DFT results

When Cl substituting for Se in UOSe [P4/nmm] (12.5% Cl) is calculated with DFT-PBEsol, the total spin moment m_s of the cell is 16.78 μ_B and the maximum site-projected spin moment is 1.703 μ_B.
When Cu3O [P-31m] is calculated with MACE-MPA-0 (machine-learned potential), the average volume per atom is 11.1 Å³/atom.